Computed values

## splitting of CFCO* into co-products CF* and CO* on the (0001) face of ruthenium
harmonic transition-state theory on RPBE//rev-vdW-DF2 results
lg(k_fwd/s⁻¹) at 200 °C: 11.5
lg(k_fwd/s⁻¹) at 300 °C: 11.8
lg(k_fwd/s⁻¹) at 400 °C: 12.0
log₁₀(k_−1/s⁻¹), reverse step, per site with θ = 1 for each reacting adsorbate, T = 300 °C: -2.5

## reaction MoO2(acac)2* → MoO2(CH3C(O)CC(CH3)O)(acac)* + H* on Mo(110) precovered with 11.4 Si per nm², 1.75 nm² cell, acac: acetylacetonate
harmonic transition-state theory on RPBE//rev-vdW-DF2 results
remark: the barrier may be too high, as the path starts above the reactants' lowest state; may be too fast, as any rise to the separated fragments isn't counted
lg(k_fwd/s⁻¹) at 200 °C: -25.5
lg(k_fwd/s⁻¹) at 300 °C: -19.6
lg(k_fwd/s⁻¹) at 400 °C: -15.5
log₁₀ of the surface reaction probability per collision from the gas phase at 300 °C: -25.5